Within DFT (r2SCAN), Co$_6$Fe (R$\bar{3}$) is found to have a ΔH$_f$ of 0.0 eV per atom.
Within DFT (r2SCAN), Pd$_2$Si$_3$ (P6$_3$/mmc) is found to have a ΔH$_f$ of -0.3 eV per atom.
Ba2TiSi2O8 (P4bm) was studied in DFT (r2SCAN), where its ΔH$_f$ equals -3.3 eV per atom.
Within r²SCAN+rVV10, GdCl$_3$ (C2/m) is found to have a ΔH$_f$ of -2.6 eV per atom. Experimentally, GdCl3 (P63/m) has a formation enthalpy of -1005.6 kJ/mol.
Within DFT (r2SCAN), MgLi$_2$GeO$_4$ (Pc) is found to have a ΔH$_f$ of -2.4 eV per atom.
LaSiTe3 (R-3) was studied in DFT (r2SCAN), where its ΔH$_f$ equals -0.9 eV per atom.
Within DFT (r2SCAN), AlFePa (C2/m) is found to have a ΔH$_f$ of -0.3 eV per atom.
Cu2CdGeTeS3 (Cm) was studied in DFT (r2SCAN), where its ΔH$_f$ equals -0.4 eV per atom.
Within r²SCAN+rVV10, MgP$_4$ (P2$_1$/c) is found to have a ΔH$_f$ of -0.4 eV per atom.
YPt2Al (P63/mmc) was studied in DFT (r2SCAN), where its ΔH$_f$ equals -1.3 eV per atom.
Within DFT (r2SCAN), anti-Ruddlesden-Popper Ca$_4$P$_2$O (without spin polarization) is found to have a ΔH$_f$ of -1.9 eV per atom.
Within DFT (r2SCAN), Ag$_3$NaO$_2$ (Ibam) is found to have a ΔH$_f$ of -0.6 eV per atom.